{"compound": "Ca₃Cu₆Sn₅", "space_group": "Immm", "method": "DFT-r2SCAN", "E_form [eV atom⁻¹]": -0.33}
{"compound": "Co₄Ga₃Ti₂", "space_group": "P3̄m1", "method": "DFT-r2SCAN", "unscreened Drude plasma energy [eV]": 2.45, "smallest principal Drude plasma energy ħω_p [eV]": 2.28, "lowest-energy plasmon [eV]": 15.89, "solar energy absorption of an opaque layer [%]": 48, "daylight transmittance of a 10 nm film [%]": 16, "width of the hyperbolic frequency range [eV]": 0.00}
{"compound": "CrHfLiSe₄", "space_group": "P2/m", "method": "DFT-r2SCAN", "theoretical energy band gap [eV]": 1.04}
{"compound": "FeNiSb₂Zr₂", "space_group": "R3m", "method": "DFT-r2SCAN", "bandgap pressure coefficient α_P [meV/GPa]": 5.5, "theoretical V(dE_g/dV) [eV]": -0.77, "theoretical volume deformation potential of the minimum direct band gap [eV]": -0.73, "B [GPa]": 139}
{"compound": "L12 NdPt₃", "method": "DFT-r2SCAN", "number of 5d electrons per neodymium atom in filled states": 2.3, "occupied Nd 5d band center relative to the Fermi level [eV]": -3.38, "number of 5d electrons per platinum atom in filled states": 9.0, "occupied Pt 5d band center relative to the Fermi level [eV]": -2.78}
{"compound": "Ir₇Nb₅", "space_group": "Pmm2", "method": "DFT-r2SCAN", "Fermi-level DOS including spin-orbit effects [per eV per atom]": 0.87, "cohesion energy calculated with SO coupling [eV atom⁻¹]": 6.90}
{"compound": "Ca₅GeSi₂", "space_group": "I4/mcm", "method": "DFT-r2SCAN", "shear modulus G [GPa]": 30.9, "E [GPa]": 74.6, "Poisson ratio (ν)": 0.21, "crystal density [g/cc]": 2.52, "B [GPa]": 42.1, "universal anisotropy index (5G_V/G_R + K_V/K_R − 6)": 0.36}
{"compound": "NpO(PO4)", "space_group": "Pnma", "method": "r2SCAN+U", "shortest P–O distance [angstrom]": 1.53, "shortest Np–O distance [angstrom]": 2.04}
{"compound": "SmRuGe", "space_group": "P4/nmm", "method": "DFT-r2SCAN", "L* value": 73, "redness (a*)": -4, "CIELAB b*": 0.00, "CIELAB chroma": 4}
{"compound": "AcO₆ReTl₂", "space_group": "C2/m", "method": "DFT-r2SCAN", "avg. Bader vol. (Tl) [Å³]": 25.6, "avg. Bader vol. (Ac) [Å³]": 21.2, "avg. Bader vol. (Re) [Å³]": 8.6, "avg. Bader vol. (O) [Å³]": 13.8}
{"compound": "BIr₂PdY", "space_group": "P4/mmm", "method": "DFT-r2SCAN", "mean atomic volume [Å³/atom]": 15.1}
{"compound": "Ga₂MnS₂Se₂", "space_group": "C2", "method": "r2SCAN shifted to the HSE06 gap", "n_∞": 2.40, "electronic dielectric constant": 5.77, "n at 589 nm": 2.54, "static electronic birefringence": 0.025, "birefringence (λ = 589 nm)": 0.031, "Abbe no.": 13}
{"compound": "AuLi₃O₃", "space_group": "P4₂/mnm", "method": "DFT-r2SCAN", "m_e* (DOS) [mₑ]": 2.8, "electron effective density of states (Nc) at room temperature [cm⁻³]": 1.2e+20, "splitting between the lowest and second-lowest conduction bands [eV]": 0.00, "effective hole mass [mₑ]": 2.1, "m_h* (DOS) [mₑ]": 3.9, "effective density of states in the valence band at room temperature [cm⁻³]": 1.9e+20}
{"compound": "Na₃O₈PdY₃", "space_group": "R3̄m", "method": "DFT-HSE06", "theoretical E_g (direct) [eV]": 3.22, "theoretical SOC-corrected band gap [eV]": 3.20}
{"compound": "SrPd11Si", "space_group": "C2/m", "method": "DFT-r2SCAN", "DOS at E_F [per eV per atom]": 0.89}
{"compound": "Cl₅ITl₆", "space_group": "C2/m", "method": "r2SCAN+rVV10", "electric field gradient V_zz at I [×10²¹ V/m²]": 3.72, "I-site field-gradient asymmetry parameter": 0.65, "magnitude of the I quadrupole coupling constant [MHz]": 62.0, "highest I NQR frequency [MHz]": 17.4}